DFT results

Crystal  Symmetry  Case  Theory  Result
Mn2Co3Si  Cmmm  (010) surface, 17.9 Å film  r²SCAN  density of states within about 0.2 eV of the Fermi level 0.422 states/eV per atom; spin polarisation near the Fermi level 50.31 %; largest spin moment on one atom 3.729 μB
Cu3In  I4/mmm  (100) surface, 3.8 Å film  r²SCAN  density of states within about 0.2 eV of the Fermi level 0.416 states/eV per atom
Y3Co (001)  No. 62  15.4 Å slab  HSE06  density of states within about 0.2 eV of the Fermi level 0.883 states/eV per atom
Hf2IrPd (001)  No. 12  19.9 Å slab  HSE06  density of states within about 0.2 eV of the Fermi level 0.498 states/eV per atom
Zr2Co3Al  P63/mmc  (10-10) surface, 8.7 Å film  HSE06  density of states within about 0.2 eV of the Fermi level 0.607 states/eV per atom
Zr2MoCu (110)  No. 123  7.1 Å slab  LDA  density of states within about 0.2 eV of the Fermi level 1.127 states/eV per atom
Ta2Nb (100)  No. 139  6.6 Å slab  HSE06  density of states within about 0.2 eV of the Fermi level 0.891 states/eV per atom
Pt2Te  No. 194  -  WC  density of states within about 0.2 eV of the Fermi level 0.483 states/eV per atom